Formula, Case, Theory, Remark, Adsorption energy relative to that on the clean surface (positive = destabilized) [eV]
MoCl4 adsorbed on H-precovered Mo(110) with 10.7 H atoms per nm², 1.12 nm² cell, RPBE//rev-vdW-DF2, the same calculation in rev-vdW-DF2 missed its lab check on clean surfaces; it may split as it lands; an adsorbed state may be short-lived, 1.47
CH3OH adsorbed on Ru(0001) in the presence of 1.3 preadsorbed ethylbenzene molecules per nm², "1.59 nm² cell, PhEt: ethylbenzene", rev-vdW-DF2, this method missed its lab check on clean surfaces; the clean surface's cell may differ in width, 0.14